With DFT-r2SCAN, we obtain for Sr2Mg12Zn7 [P-6] a ρλ along the worst axis of 21.5 ×10⁻¹⁶ Ω m². Calculations on Rb3Cd4F12 [Im-3m] with DFT-r2SCAN yield a Bader partial charge averaged over Rb sites of 0.91 e, a Bader partial charge averaged over Cd sites of 1.56 e and a Bader partial charge averaged over F sites of -0.75 e. With DFT-r2SCAN, we obtain for NiRhZn [P-3m1] a Bader partial charge averaged over Ni sites of 0.08 e, a Bader partial charge averaged over Rh sites of -0.47 e and a Bader partial charge averaged over Zn sites of 0.38 e. With r2SCAN+rVV10, we obtain for Zr4SnSe8 [R-3m] an abs. cross section per particle volume (small sphere in water, 400–700 nm) of 13 μm²/μm³ and an abs. cross section per particle volume (small sphere in water, 700–1350 nm) of 6.4 μm²/μm³. With r2SCAN shifted to the HSE06 gap, we obtain for Tl2Se2O5 [P1] an absorption threshold for vertical transitions at α = 1 μm⁻¹ of 4.47 eV, a calculated absorption onset energy minus bandgap of 0.17 eV, an absorption threshold for vertical transitions at α = 10 μm⁻¹ of 4.74 eV, an α_dir(589 nm) of 0.00 per μm and a limiting efficiency of a 0.5-micrometre-thick solar cell based on the direct absorption spectrum of 0.0 %. Calculations on RuPt2Al4 [R-3m] with DFT-r2SCAN yield a number of electrons in occupied 4d states per Ru atom of 7.7, a Ru 4d-band center vs. E_F (occupied states) of -2.27 eV, a number of electrons in occupied 5d states per Pt atom of 9.0, a Pt 5d-band center vs. E_F (occupied states) of -4.31 eV, a number of electrons in occupied 3p states per Al atom of 2.1 and an Al 3p-band center vs. E_F (occupied states) of -4.08 eV. With r2SCAN+U, we obtain for Sr3VSi2O8 [P-3m1] a cell volume per atom of 12.9 Å3/atom. With DFT-r2SCAN, we obtain for LaCoZn [P-62m] a mean Bader atomic volume of lanthanum of 22.5 Å^3, a mean Bader atomic volume of cobalt of 19.2 Å^3 and a mean Bader atomic volume of zinc of 18.8 Å^3. With DFT-r2SCAN, we obtain for Cr4GeC2S [P-6m2] a Bader partial charge averaged over Cr sites of 1.21 e, a Bader partial charge averaged over Ge sites of -0.63 e, a Bader partial charge averaged over C sites of -1.58 e and a Bader partial charge averaged over S sites of -1.07 e. With DFT-r2SCAN, we obtain for Y6Au5Zn [Cmmm] a Bader partial charge averaged over Y sites of 1.70 e, a Bader partial charge averaged over Au sites of -1.83 e and a Bader partial charge averaged over Zn sites of -1.04 e. With DFT-r2SCAN, we obtain for La2CdGeO6 [R-3] a formation energy from the elements of -2.70 eV atom⁻¹. Calculations on Y3Ir2In3 [P-62m] with DFT-r2SCAN yield a reflectivity for light of wavelength 450 nm of 49 %, a reflectivity for light of wavelength 550 nm of 56 %, a reflectivity for light of wavelength 633 nm of 59 % and a reflectivity for light of wavelength 650 nm of 60 %. Calculations on Rb2Na4Co2O5 [P4_2/mnm] with r2SCAN+U yield a maximum integrated spin magnetization within an atomic sphere of 2.32 μB and a min E(other magnetic orders) − min E(altermagnetic orders) of -63 meV per magnetic atom. With DFT-r2SCAN, we obtain for Fe6NiGaN2 [Fm-3m] a mean Bader atomic volume of iron of 10.6 Å^3, a mean Bader atomic volume of nickel of 13.5 Å^3, a mean Bader atomic volume of gallium of 14.6 Å^3 and a mean Bader atomic volume of nitrogen of 8.2 Å^3. Calculations on C9H10NO12Tb [P-1] with r2SCAN+rVV10 (remark: 4f levels left out) yield a ΔE_hull of 101 meV/atom and a density ρ of 2.49 g/cm^3. Calculations on CsRa2I5 [Immm] with DFT-HSE06 yield a calculated lowest direct bandgap of 4.07 eV, a calculated band gap in the presence of spin-orbit coupling of 3.82 eV and a calculated lowest direct energy gap with spin–orbit effects of 3.82 eV. Calculations on Hf4AlC2O [P-6m2] with DFT-r2SCAN yield a density of states at the Fermi energy of 0.28 per eV per atom. Calculations on Sr2MnO4 [P2_1/c] with r2SCAN+U yield an average manganese spin moment with its induced spin polarisation included of 3 μB. With DFT-r2SCAN, we obtain for VWFe2 [P4/mmm] a Bader partial charge averaged over V sites of 0.84 e, a Bader partial charge averaged over W sites of 0.04 e and a Bader partial charge averaged over Fe sites of -0.44 e. With DFT-r2SCAN, we obtain for Rb2NpSi3O9 [P6_3/m] a Np magnetic moment of 2.61 μB. Calculations on PbYCuTe3 [Cmcm] with r2SCAN+rVV10 yield an a-axis hole mass m_h,a of 0.34 m0, a hole effective mass along c of 0.76 m0 and a hole effective mass along the b axis of 0.92 m0. With r2SCAN+rVV10, we obtain for Cs2ThBrCl5 [I4mm] a normalized first moment of the occupied Br 4p projected density of states about the VBM of -0.62 eV, a number of electrons in occupied 3p states per Cl atom of 5.5 and a normalized first moment of the occupied Cl 3p projected density of states about the VBM of -1.29 eV. With DFT-r2SCAN, we obtain for SrWON2 [Pca2_1] an energy separation between the two highest valence bands of 0.00 eV. With DFT-r2SCAN, we obtain for TaAl2 [Pnma] (remark: metallic, and in good metals electrons carry most of the heat) a ratio of bulk modulus to shear modulus of 1.56, a longitudinal sound velocity of 5.85 km/s, a transverse elastic wave velocity v_t of 3.44 km/s, a Debye sound velocity v_D of 3.82 km/s, a θ_D of 451 K and a minimum phonon thermal conductivity of 1.1 W/mK. With DFT-r2SCAN, we obtain for Ti4PdAu [P4/mmm] a Ti 3d partial density of states at the Fermi level per eV per Ti atom of 0.62, a Pd 4d partial density of states at the Fermi level per eV per Pd atom of 0.25 and an Au 5d partial density of states at the Fermi level per eV per Au atom of 0.10. With DFT-HSE06, we obtain for CsLiAg2Br4 [I222] a calculated lowest direct bandgap of 4.00 eV and a calculated band gap in the presence of spin-orbit coupling of 2.92 eV. Calculations on Cu9ZnGa2 [P4/mmm] with DFT-r2SCAN yield an elastic constant C11 of 176 GPa, an elastic constant C12 of 131 GPa, an elastic constant C13 of 139 GPa, an elastic constant C33 of 171 GPa, an elastic constant C44 of 88.3 GPa and an elastic constant C66 of 77.5 GPa. Calculations on Ca2CrZrO6 [P2_1/c] with r2SCAN+U yield a minimum chromium–oxygen bond distance d_min of 1.90 Å, a minimum zirconium–oxygen bond distance d_min of 2.06 Å and a minimum calcium–oxygen bond distance d_min of 2.35 Å. With r2SCAN shifted to the HSE06 gap + spin-orbit coupling, we obtain for Sr3PbTe4 [Pmmm] a zero-frequency electronic refractive index of 2.83, an electronic part of the relative permittivity (ε_el) of 8.02, a refractive index at 589 nm of 3.44, a long-wavelength birefringence of 0.316, an optical birefringence at 589 nm of 0.989 and an absorption threshold for vertical transitions at α = 1 μm⁻¹ of 1.81 eV. Calculations on Cs2AlBSe4 [C2] with r2SCAN+rVV10 yield an electron mass 6° off the ab-plane normal of 0.49 m0, an electron effective mass at 6° from the a axis of 0.91 m0 and an electron effective mass along b of 3.2 m0. With DFT-r2SCAN, we obtain for Sr4In2N [I4_1/amd] a CIE L* of 74, an a* coordinate in CIELAB color space of 4, a b* (CIELAB color) of -2 and a colour coordinate C* (CIELAB) of 4. Calculations on C9H12N2O5 [C2] with r2SCAN+rVV10 yield a minimum hydrogen–nitrogen bond distance d_min of 1.02 Å, a minimum hydrogen–oxygen bond distance d_min of 1.04 Å, a minimum carbon–hydrogen bond distance d_min of 1.09 Å and a minimum carbon–oxygen bond distance d_min of 1.23 Å.